Calculated properties

Ir(111)-(2×2) with 0.25 ML of O in fcc sites, N atom (bonded to 3 F, and to Ir of the surface) of intact adsorbed NF3, coverage 0.98 per nm² by r2SCAN+rVV10 (remark: at best metastable, as a reacted form is lower) => N–F bond length 1.39 Å, nitrogen–iridium bond distance to the surface 2.07 Å, vertical offset Δz from the highest non-H atom of the pre-adsorption surface 1.0 Å
an isolated pair of neutral Be and C atoms, lowest electronic state found, head-on collision, by centre-of-mass energy by scalar-relativistic CCSD(T) (remark: not checked against measurements) => internuclear separation at closest approach for E = 1 eV 1.237 Å, internuclear separation at closest approach for E = 3 eV 1.149 Å, internuclear separation at closest approach for E = 10 eV 0.958 Å, internuclear separation at closest approach for E = 30 eV 0.715 Å, internuclear separation at closest approach for E = 100 eV 0.456 Å, internuclear separation at closest approach for E = 300 eV 0.2933 Å
a-InGaZnO₄, Zn atom (bonded to 4 O; 3.81 Å from the defect) at an O vacancy holding one H (charge -1; as H on metal; the missing O was bonded to 1 Ga and 2 Zn; nearest metals Ga at 1.8 Å, Zn at 2.1 Å, In at 2.5 Å, Zn at 3.0 Å and Zn at 3.4 Å) by r²SCAN (remark: not checked against measurements; a learned potential made the glass; metals trap two of the electrons, and in HSE06 such forms are almost never as stable as charge +1; includes a lasting rearrangement of the glass; without the cell's charged background, about 0.2 eV higher per unit of positive charge; with the core hole its sign may differ) => initial-state contribution to the Zn 1s binding energy shift from the average over Zn atoms in the defect-free film -0.16 eV, initial-state ΔBE(Zn 1s) vs. the same atom without the defect -0.69 eV
the gas-phase ion-pair formation e⁻ + AlH(OH)2 → AlH(OH)⁺ + OH⁻ + e⁻ by ωB97M-V//ωB97X-D3(BJ) (remark: not checked against measurements) => thermochemical threshold at 0 K 10.82 eV
Ta (No. 229), under a constant hydrostatic pressure of 4 GPa, in tension along [100], other stresses relaxed, stress and strain counted from the hydrostatic state by r²SCAN => min. Ta-Ta distance at max. stress (neighbors defined at zero strain) 2.91 Å, max. Ta-Ta interatomic distance at max. stress (zero-strain neighbor list) 3.82 Å
reaction Ta((CH3)3CN)(N(CH3)2)(NH2)* → Ta((CH3)3CN)(N(CH3)2)* + NH2* on N-terminated ε-TaN(10-11) by rev-vdW-DF2 (remark: this method puts whole depositions too far uphill) => reaction energy for separately adsorbed reactants and products -0.25 eV
the aqueous oxidation of the Ge-H bond of GeH(GeH3)F-H (a cluster model of germanium) by peracetic acid, 3 further explicit waters, etchant at 1 mol/L, multistep oxidation by ωB97M-V/SMD//B3LYP-D4 (remark: this method missed its lab check; B3LYP-D4 and ωB97M-V disagree, so the saddle may be misplaced; probably too high, as this functional overestimates saddles with a long O-O bond; ωB97M-V's barriers for Ge and SiGe are far above those from measured etch rates) => Δ‡G at 25 °C (greatest increase from the reactants or any preceding local minimum) 133.4 kJ/mol, log10 of the Eyring rate constant per bond (s⁻¹) at 25 °C and 1 M etchant -10.6, per-bond log_10(k_TST/L mol⁻¹ s⁻¹) at 25 °C in the dilute limit -10.6
near-interface Ga dangling bond backed by three N, SiO₂ on GaN(11̄00), 0.7 Å into the GaN from interface 2 by HSE (remark: one site in one model; this method failed its lab check on Si and SiC) => effective Hubbard correlation energy U of the defect at charge 0 0.88 eV
quartz (SiO₂) (No. 154), Ca interstitial, in the lowest form on its migration path by GGA-PBEsol (remark: not checked against measurements) => lowest principal value of the elastic dipole tensor for q = +2, EF = E_VBM (positive = expansive) 0.0 eV, second-largest principal value of the elastic dipole tensor Pij at q = +2 with the Fermi level at the valence band edge (positive sign for expansion) 0.6 eV, largest principal value of the elastic dipole tensor in charge state +2 with the Fermi level at the VBM (positive for lattice expansion) 6.7 eV
ZrO₂:Sc (Pca2₁, 6.25% cation-site substitution, 1.56% of O sites vacant for charge balance), (001) film at 0% biaxial strain, one quasi-random Zr30Sc2O63 cell, uniform polarization reversal with oxygen crossing the cation planes, through Pbcm by GGA-PBEsol (remark: not checked against measurements) => ferroelectric switching barrier 137.5 meV per formula unit, E_reversed − E_initial (dopants fixed in place) 1.5 meV per formula unit, ½ΔP on switching, c-axis component 66.2 μC/cm²
Sb_In point defect in suspended monolayer InSe by r2SCAN+rVV10 + spin-orbit coupling (remark: such values missed their lab check) => acceptor ionization energy (0/-) 2.07 eV, (0/-) level's depth below the conduction band minimum -0.02 eV, vacuum-aligned ε(0/-1) -4.17 eV, (-/2-) level relative to the valence band maximum 2.69 eV, (-/2-) level's depth below the conduction band minimum -0.64 eV, vacuum-aligned ε(-1/-2) -3.55 eV
B2(ads) → 2 B(ads) on Mo(110) by optB88-vdW//rev-vdW-DF2 (remark: not checked against measurements) => reaction energy for separately adsorbed reactants and products 0.33 eV
gaseous Lu, name: lutetium atom by ωB97M-V//ωB97X-D3(BJ) (remark: not checked against measurements; an atom's spin-orbit lowering may be too small) => AIE 5.27 eV
MoSi₂ (No. 139), Tiᵢ migration by PBEsol on r2SCAN geometries (remark: not checked against measurements; may not be converged with the cell's size) => dissolution energy of Ti at the rate-limiting saddle point (reference: bulk titanium) 6.87 eV
CF₃ + CF₂ dissociation channel of the isolated C₂F₅ molecule, parent molecule: pentafluoroethyl radical by B2GP-PLYP-D3(BJ)//ωB97X-D3(BJ) (remark: not checked against measurements) => bond dissociation energy at 0 K 2.43 eV
monoclinic HfO₂ (No. 14), Ti atom occupying a Hf lattice site, charge -1, spin 1/2, about C1 symmetry, nucleus: Hf with 7 O at 2.05 to 2.26 Å, 3.4 Å from the atom with the most spin by r2SCAN on HSE06 geometries => Voronoi atomic spin population ρ 0.004 electrons
the reaction SiH2OC(CH3)(CHC(CH3)(O))* → acac* + SiH2* on Ru(0001), acac: acetylacetonate by rev-vdW-DF2 (remark: not checked against measurements) => reaction energy for separately adsorbed reactants and products -0.01 eV
free pair of neutral bromine and lead atoms, lowest electronic state found, head-on collision, by centre-of-mass energy by scalar-relativistic r2SCAN (remark: not checked against measurements; lacks spin-orbit coupling, which matters here) => internuclear separation at closest approach for E = 1 eV 1.981 Å, internuclear separation at closest approach for E = 3 eV 1.902 Å, internuclear separation at closest approach for E = 10 eV 1.733 Å, internuclear separation at closest approach for E = 30 eV 1.505 Å, internuclear separation at closest approach for E = 100 eV 1.216 Å
gas-phase reaction Co(CO)2(NO)(py) → Co(CO)2(NO) + pyridine, py: pyridine by PBE0-D3(BJ) (remark: this method missed its lab check) => bond dissociation enthalpy at 298 K 109.1 kJ/mol, reaction entropy change at 298 K, 1 bar 170 J/(mol K)
clean (111) surface of copper, reaction Hf(OiPr)4 → C12H27HfO4* + H* (by C-H scission; Hf(OiPr)4 = tetraisopropoxohafnium) at a full inhibitor layer of butanethiol (bound by BuSH → C4H9S* + ½ H2; 6.1 per nm²), 1.48 nm² cell by optB88-vdW//r2SCAN+rVV10 (remark: not checked against measurements; a surface atom is drawn up, over an unknown barrier; from a constrained structure, not a true saddle) => transition-state energy relative to the separated reactants 2.46 eV, activation barrier relative to the adsorbed state 3.49 eV, ΔETS = ETS(with inhibitor) − ETS(without inhibitor), best site on each surface 3.16 eV
gaseous (1,5-cyclooctadiene)(ethylcyclopentadienyl)iridium (Ir(EtCp)(cod)), C atom (bonded to 2 H and 2 C; C-C 1.53 Å; one of 4 alike), isolated molecule by r2SCAN ΔSCF on r2SCAN+rVV10 geometries (remark: its lab check passed, but lacked some of these elements) => C 1s BE (vs. E_vac, one-point calibration to experiment) 289.82 eV, ΔEB(C 1s) relative to C bound to 4 H in CH₄(g) -1.02 eV, C 1s initial-state shift vs. C bound to 4 H in CH₄(g) 0.20 eV, C 1s final-state shift (screening part only) vs. C bonded to 4 H in CH₄(g) -1.22 eV
pristine (101) face of TiO₂ in the anatase structure, ordered monolayer of the phosphonic acid C11H25O3P (R-PO(OH)2 → RPO3H* + H*, R = undecyl, H* on a surface anion) by rev-vdW-DF2 (remark: not checked against measurements; a small difference, which magnifies errors) => grafting energy per additional molecule between grafting densities of 2.58 and 3.45 nm⁻² (negative = favourable) -2.8 eV
amorphous InZnO_x (In/Zn = 2/1), In atom (with a share of the trapped electrons; neighbours O at 2.14, 2.23 and 2.45 Å; H at 1.97 Å; nearest metal In at 3.24 Å; 1.52 Å from the defect) at an O vacancy holding one H (charge -1; as H on metal; the missing O was bonded to 3 In; nearest metals In at 1.5 Å, In at 2.1 Å, In at 2.4 Å, Zn at 2.4 Å and In at 3.6 Å) by LAK ΔSCF on r2SCAN geometries (remark: not checked against measurements; a learned potential made the glass; it may ionize in a larger cell; metals trap two of the electrons, and in HSE06 such forms are almost never as stable as charge +1; includes a lasting rearrangement of the glass; without the cell's charged background, about 0.2 eV higher per unit of positive charge) => In 3d core-level binding energy shift relative to the In average in the defect-free film -0.30 eV
Sr₂Pd₃P₃ (No. 71), r2SCAN structure, axes a < b < c by r²SCAN => Sharvin conductance per unit area through the (111) plane 0.326 ×10¹⁵ S/m²